First-principles data

Calculations on Mn4ZnO8 (C2/m) (+1.6% biaxial strain in the (001) plane) with PBE yield a longest O bond length in the first coordination shell of 2.199 Å and a perpendicular strain ε⊥ along the (001) normal of -1.186 %.